{"formula": "gaseous [AgH]2", "xc": "ωB97M-V//PBE0-D3(BJ)", "spin multiplicity of the ground state": 1}